Computed values

compound  space group  system  theory  remark  result
zinc-blende SiC  -  interstitial N, in its lowest form at each charge  HSE06  not checked against measurements  lowest principal value of the elastic dipole tensor for q = +2, EF = E_VBM (positive = expansive) 10.1 eV; intermediate principal value of the force dipole tensor (elastic dipole, positive for dilation of the crystal) in the +2 charge state, EF at the valence band top 12.1 eV; maximum eigenvalue of the elastic dipole tensor Pij for q = +2 and EF = E_VBM (positive = expansive) 21.8 eV
GaN  -  Ga-site Sr, in its lowest form at each charge  DD-r2SCAN  not checked against measurements  lowest principal value of the elastic dipole tensor for q = -1, EF = E_VBM (positive = expansive) 19.7 eV; intermediate principal value of the force dipole tensor (elastic dipole, positive for dilation of the crystal) in the -1 charge state, EF at the valence band top 20.6 eV; maximum eigenvalue of the elastic dipole tensor Pij for q = -1 and EF = E_VBM (positive = expansive) 20.6 eV
monoclinic HfO2  P21/c  interstitial H next to interstitial O, in its lowest form at each charge  r2SCAN  the pair may not be bound; the supercell may bias an open shell's anisotropy; not checked against measurements  lowest principal value of the elastic dipole tensor for q = +2, EF = E_VBM (positive = expansive) 0.8 eV; intermediate principal value of the force dipole tensor (elastic dipole, positive for dilation of the crystal) in the +2 charge state, EF at the valence band top 13.9 eV; maximum eigenvalue of the elastic dipole tensor Pij for q = +2 and EF = E_VBM (positive = expansive) 19.3 eV
Si  -  C–vacancy pair, in its lowest form at each charge  DD-r2SCAN  -  lowest principal value of the elastic dipole tensor for q = +1, EF = E_VBM (positive = expansive) -21.6 eV; intermediate principal value of the force dipole tensor (elastic dipole, positive for dilation of the crystal) in the +1 charge state, EF at the valence band top -21.6 eV; maximum eigenvalue of the elastic dipole tensor Pij for q = +1 and EF = E_VBM (positive = expansive) -0.3 eV